DFT results

| Compound | Space group | System | experiment | Functional | Remark | Result |
|---|---|---|---|---|---|---|
| Ga4Al2P3As3 | P-4m2 | Se_P center (next to 4 Ga), with 16.7% selenium | - | LDA | - | calculated widest gap near the Fermi level 0.972 eV; calculated gap between filled and empty levels 0.000 eV |
| GeAsSe | - | Si substituting for As in a sheet, 1 in 12 | - | PBEsol | - | work function 4.94 eV |
| intermetallic Ba2Rh | P4_2/mnm | (101) surface plane, 7.7-Å-thick slab | - | MS-PBEl | doubtful: it includes the strain energy of another functional's geometry | surface energy 0.37 J/m2 |
| AlNbO4 | P21212 | (010) surface, 4.9 Å film | - | TASK | - | calculated smallest direct gap 3.789 eV |
| cesium lead palladium chloride Cs2PbPdCl6 | Fm-3m | Pt_Pd center, substitution level 1/4 | - | HSE06 | - | density of states within about 0.4 eV of the Fermi level 0.329 states/eV per atom |
| Y6AsSb5 | C2/m | (010) surface plane, 19.3-Å-thick slab | - | PBEsol | - | work function 4.15 eV |
| intermetallic HfIr2Zn | Fm-3m | neutral v_Ir center, supercell size: 32 atoms | - | r2SCAN | - | density of states within about 0.4 eV of the Fermi level 0.236 states/eV per atom |
| potassium sodium vanadium oxide KNa2VO4 | I-42m | (100) surface plane, 5.7-Å-thick slab | - | r²SCAN+rVV10 | - | calculated band gap 4.16 eV |
| SrTl2AsP | P1 | - | - | PBEsol | - | formation energy -0.38 eV/atom |
| ruthenium oxide RuO2 | C2/m | - | RuO2 (rutile, P42/mnm): band gap = 0 eV (metallic, no gap) | TM | - | calculated band gap 0.00 eV |
| bismuth gallium oxide BiGaO3 | Pmc2_1 | - | - | EV93 | doubtful | hole mass (harmonic mean over directions) 1.211 m_e |
| intermetallic Rh3CoAl4 | P4/mmm | - | - | LDA | - | density of states within about 0.4 eV of the Fermi level 0.346 states/eV per atom; largest spin moment on one atom 0.002 μB |
| Cs4Pd2Te3Se | Pm | - | - | r2SCAN | - | hole mass (harmonic mean over directions) 2.335 m_e; shear modulus (Hill average) 7.23 GPa; Young's modulus (Hill average) 19.67 GPa; Poisson's ratio (Hill average) 0.360; longitudinal speed of sound in a polycrystal 2.477 km/s; transverse speed of sound in a polycrystal 1.157 km/s |
| thallium palladium mercury chloride Tl2PdHgCl6 | C2/m | In_Tl center, substitution level 1/6 | - | PET-OMat-S (machine-learned potential) | - | substitution energy 0.45 eV |
| InGa2N2As | P3m1 | neutral v_N center (next to 4 Ga), 48-atom supercell, elemental reference states | - | r²SCAN+D4 | doubtful: it includes the strain energy of another functional's geometry | formation energy 1.54 eV |
| Si3C | P-6m2 | O_C center, substitution level 1/8 | - | LDA | - | substitution energy -2.21 eV |